Calculated properties

Formula, Space group, Case, Functional, Remark, Result
zinc blende InP, #216, "O_P, charge 0, spin 1/2, about Td symmetry, nucleus: O with 4 In at 2.30 to 2.32 Å, part of the defect and with the most spin", DD-PBE0 on HSE06 geometries, -, ¹⁷O isotropic hyperfine coupling constant -320 MHz; ¹⁷O axial hyperfine parameter b with A∥ = a + 2b 0.00 MHz; eQV_zz/h at the ¹⁷O nucleus 0.00 MHz; Voronoi atomic spin population ρ 0.093 electrons
the gas-phase reaction SiMe3Cl + H2O → SiMe3(OH) + HCl, -, -, ωB97M-V//PBE0-D3(BJ), not checked against measurements; the barrier from the reactants' complex may be much higher, "Δ‡H (one step, 298 K, from separated reactants) 100.1 kJ/mol; Gibbs free energy of activation at 298 K and 1 bar (one step, relative to separated reactants) 144 kJ/mol; Gibbs free energy of activation at 500 K and 1 bar (one step, relative to separated reactants) 174 kJ/mol; Gibbs free energy of activation at 700 K and 1 bar (one step, relative to separated reactants) 204 kJ/mol"
gas-phase reaction POF3⁻ → PF3⁻ + O, -, -, ωB97M-V//ωB97X-D3(BJ), not checked against measurements, dissociation energy D_0 5.94 eV
extra Mo atom in H-free amorphous silicon oxycarbide with 9% C, -, "q = +2, ensemble mean over amorphous models, lowest-energy site in each", DFT-r2SCAN, this method missed its lab check; the glass is a bond-switching model, shortest interatomic distance from Mo 2.13 Å
"aqueous conversion of [Cr(C2H7NO)(H2O)5]³⁺ (octahedral, quartet, ligand bound by 1 alcohol O, protonated at amine N) to [Cr(C2H8NO)(OH)(H2O)4]³⁺ (octahedral, quartet, ligand bound by 1 alcohol OH, protonated at amine N and coordinated alcohol O)", -, "balanced by liquid water; ligand, in any protonation state: ethanolamine", PBE0-D3(BJ)/SMD//B3LYP-D4 with no outer waters, not checked against measurements, standard ΔG at 25 °C 0.1 kJ/mol
unsupported 5-cation-layer HfO2 (111) slab cleaved from the centrosymmetric orthorhombic Pbcn phase, -, "indexed with a = 4.9 Å, b = 5.7 Å, c = 5.2 Å, clean slab biaxially strained by -1.5%", r²SCAN+rVV10, not checked against measurements, "E_rel of the parent bulk at equal strain (ref. unstrained bulk m-phase, P21/c) 137.4 meV per cation"
gas-phase dissociative ionization e⁻ + RhCp(cod) → Rh(cod)⁺ + Cp + 2 e⁻, -, "cod: 1,5-cyclooctadiene", ωB97M-V//ωB97X-D3(BJ), not checked against measurements, 0 K thermochemical threshold energy 9.88 eV
gaseous NMe⁺, -, "doublet, rearranged, cation of: methylnitrogen", ωB97X-D3(BJ), -, Hirshfeld charge of the nitrogen atom 0.13 e; Hirshfeld spin on N 0.77